Simulation summary

* ZnFe$_{7}$ (space group R$\bar{3}$m), closely spaced dopants: AM05 density of states within about 0.4 eV of the Fermi energy 0.959 states/eV per atom, spin polarization near the Fermi level -16.72 %, total spin magnetic moment of the cell 33.35 μB, largest local spin magnetic moment μ$_{spin}$ 2.418 μB